Calculated properties

| Formula | Case | Method | Remark | Electronic reaction energy ΔE_r [eV] | Free energy of reaction, ΔG_r, at 200 °C and a partial pressure of 1 bar for each gas [eV] | Free energy of reaction, ΔG_r, at 300 °C and a partial pressure of 1 bar for each gas [eV] | Free energy of reaction, ΔG_r, at 400 °C and a partial pressure of 1 bar for each gas [eV] |
|---|---|---|---|---|---|---|---|
| solid molybdenum formation via MoF₅(g) + 5/4 N₂H₄(g) → Mo(s) + 5/4 N₂(g) + 5 HF(g) | - | optB88-vdW//rev-vdW-DF2 | this method missed its lab check, putting depositions too far uphill | 0.61 | -2.11 | -2.62 | -3.13 |
| reaction Ru(CH3)Cp(CO)2(g) + 14 O3(g) → Ru(s) + 8 CO2(g) + 4 H2(g) + 14 O2(g) | - | rev-vdW-DF2 | this method missed its lab check, putting depositions too far uphill | -47.01 | -54.34 | -55.78 | -57.20 |
| reaction Rh(CH2CHCH2)3(g) + 3/4 CH3CH2OH(g) → Rh(s) + 3 CH3CHCH2(g) + 3/4 CH2CO(g) | - | rev-vdW-DF2 | this method missed its lab check, putting depositions too far uphill | -0.30 | -2.25 | -2.62 | -2.99 |
| reaction Ir(acac)(CO)2(g) → Ir(s) + 3/2 C2H2(g) + 4 CO(g) + 2 H2(g) | acac: acetylacetonate | r2SCAN+rVV10//rev-vdW-DF2 | this method missed its lab check, putting depositions too far uphill | 8.64 | 3.30 | 2.36 | 1.42 |